DFT results

| crystal | symmetry | system | theory | result |
|---|---|---|---|---|
| CaFeCoC2 | I-4m2 | Cd substituting for Ca, 1 in 5 | r2SCAN meta-GGA | a 3.404 angstrom; cell length c 9.835 angstrom; average bond length at the dopant site (22 nearest neighbors) 3.051 angstrom; change in cell volume per atom -0.910 % |
| S2Sb2Se | C2/m, monoclinic | - | rVV10 | a 14.84 angstrom; lattice parameter b 3.922 angstrom; cell length c 9.293 angstrom |
| AlC2GeMo4 | P-6m2, hexagonal | - | r2SCAN meta-GGA | a 3.075 angstrom; cell length c 12.99 angstrom |
| SSe7TaW3 | Pm, monoclinic | - | r2SCAN+rVV10 | a 5.761 angstrom; lattice parameter b 3.325 angstrom; cell length c 12.95 angstrom |
| AuInBi | P63mc | - | r2SCAN meta-GGA | a 4.486 angstrom; cell length c 9.207 angstrom; ρ 10.78 g/cm3; mean nearest-neighbour distance 2.853 angstrom; shortest interatomic distance d_min 2.813 angstrom |
| delta-Al3Ni2 | P-3m1, trigonal | Ag dopant on a Ni site, 1 in 12 | r2SCAN meta-GGA | a 4.027 angstrom; cell length c 4.912 angstrom; average bond length at the dopant site (11 nearest neighbors) 2.636 angstrom; change in cell volume per atom 2.303 % |
| CoNiCu2 | P3m1 | - | DFT (PBEsol) | a 2.476 angstrom; cell length c 8.171 angstrom; ρ 9.366 g/cm3; mean nearest-neighbour distance 2.448 angstrom; shortest interatomic distance d_min 2.420 angstrom |
| Ni3V2O8 | Cmce | Ir substituting for V, 1 in 4 | HSE06 hybrid DFT | a 5.952 angstrom; lattice parameter b 11.43 angstrom; cell length c 8.245 angstrom; average bond length at the dopant site (4 nearest neighbors) 1.854 angstrom; change in cell volume per atom 0.880 % |